Simulation summary

Q: What does GGA-PBEsol give for SrAg2GaZn in Imm2?
A: The bulk modulus is 62 GPa.

Q: What does rev-vdW-DF2 give for Zr2AuGa in Cmmm (remark: doubtful: it includes the strain energy of another functional's geometry)?
A: The enthalpy of formation is -0.57 eV/atom.

Q: What does GGA-PBEsol give for Mo2InC in R3m?
A: The lowest Γ-point phonon frequency excluding acoustic modes (imaginary reported as negative) is 85.60 cm⁻¹, the 300 K lattice-scattering resistivity in the basal plane is 18.32 uOhm cm, the phonon-limited resistivity along the c axis at 300 K is 48.67 uOhm cm, the electron-phonon coupling parameter is 0.568 and the electron mean free path λ (300 K) is 5.242 nm.

Q: What does r²SCAN give for LiGaS2 in P-4m2?
A: The conduction-band effective mass is 0.26 mₑ.

Task: estimate the PET-OMat-S (machine-learned potential) result for delta′-dititanium nitride in I41/amd ((001) in-plane biaxial strain of +2%, no out-of-plane cell relaxation).
Answer: energy difference ΔE with respect to the unstrained lattice 14.78 meV/atom and ⟨σ∥⟩ (tension positive) 8.581 GPa

Q: What does WC give for Nb3Au in Pm-3n (+3% biaxial strain in the (111) plane) (remark: without LO-TO splitting)?
A: The maximum zone-center phonon frequency (no LO-TO splitting) is 238 cm⁻¹.

Q: What does GGA-PBEsol give for indium antimonide (ε_[110] = -1%, uniaxial)?
A: The energy difference ΔE with respect to the unstrained lattice is 0.539 meV/atom and the uniaxial stress σ (positive in tension) is -0.536 GPa.

Task: estimate the HSE result for ScPtZn2 in Fm-3m.
Answer: density of states within about 0.2 eV of the Fermi energy 0.281 states/eV per atom and average electron speed at the Fermi level 8.115 10⁵ m/s

Task: estimate the WC result for Lu2C in P-3m1.
Answer: density of states within about 0.2 eV of the Fermi energy 0.767 states/eV per atom and average electron speed at the Fermi level 2.284 10⁵ m/s

Task: estimate the r²SCAN result for Ta8Al in I4/mmm (+1% biaxial strain in the (001) plane, other dimensions held).
Answer: density of states within about 0.2 eV of the Fermi energy 0.979 states/eV per atom, energy difference ΔE with respect to the unstrained lattice 4.704 meV/atom and ⟨σ∥⟩ (tension positive) 3.965 GPa

Q: What does PET-OMAD-S (machine-learned potential) give for AlTaO4 in P2/c (remark: without LO-TO splitting)?
A: The maximum zone-center phonon frequency (no LO-TO splitting) is 840 cm⁻¹.

Q: What does optB86b-vdW give for MgHfPtZn in F-43m (ε_biax = +1.5% in the (001) plane)?
A: The density of states within about 0.2 eV of the Fermi energy is 0.464 states/eV per atom, the average electron speed at the Fermi level is 4.287 10⁵ m/s, the energy difference ΔE with respect to the unstrained lattice is 2.434 meV/atom and the ⟨σ∥⟩ (tension positive) is 1.663 GPa.